Task: estimate the optB88-vdW//r2SCAN+rVV10 result for the reaction [C4H9S]* + ZrCp(NMe2)3 → NMe2* + [C4H9S]Zr(C5H5)(NMe2)2 (ZrCp(NMe2)3 = (cyclopentadienyl)tris(dimethylamido)zirconium) at a full inhibitor layer of butanethiol (bound by BuSH + OH* → C4H9S* + H2O; 3.3 per nm²) on a-HfO2 slab with 6.7 surface OH per nm² (supercell area of 1.19 nm²) (remark: not checked against measurements; from a constrained structure, not a true saddle; one patch of a glass that a learned potential made).
Answer: transition-state energy (relative to the separated reactants) 0.22 eV and activation barrier (from the adsorbed state) 1.32 eV

Task: estimate the r2SCAN+rVV10 result for the reaction [C4H9S]* + SiH3(NiPr2) → NiPr2* + [C4H9S]SiH3 (SiH3(NiPr2) = (diisopropylamino)silane) at a full inhibitor layer of butanethiol (bound by BuSH → C4H9S* + ½ H2; 6.1 per nm²) on bare W(110) (1.48 nm² cell) (remark: not checked against measurements; from a constrained structure, not a true saddle).
Answer: transition-state energy (relative to the separated reactants) 7.27 eV and activation barrier (from the adsorbed state) 7.65 eV